Formula	Symmetry	Functional	E_f [eV per atom]
Ca-Cu-Sn compound Ca2Cu2Sn3	#63	r²SCAN+rVV10	-0.4